Simulation summary

formula	symmetry	functional	enthalpy of formation [eV per atom]
SrPtSn<sub>2</sub>Sb	I4mm	DFT (r2SCAN)	-0.67
Na4Fe2BeAs4	I-42m	r²SCAN+rVV10	-0.39
K<sub>2</sub>PtO<sub>2</sub>	Immm	DFT (r2SCAN)	-1.21
FeGaO(PO<sub>4</sub>)	C2/m	DFT (r2SCAN)	-2.05